First-principles data

NbMoN2 (P-6m2), (11-20) surface, 8.9 Å film / DFT-PBE / work function φ 4.1 eV